DFT (r2SCAN) predicts that the Va_Ti⁰ defect in TiIn₂O₅ in No. 62 (titanium chemical potential at its upper limit) has an unrelaxed formation energy E_f of 17.32 eV and a change in total magnetic moment of 2 μB.
DFT (r2SCAN) predicts that the Va_Ga⁰ defect in GaInN₂ in No. 122 (gallium chemical potential at its upper limit) has an unrelaxed formation energy E_f of 8.22 eV.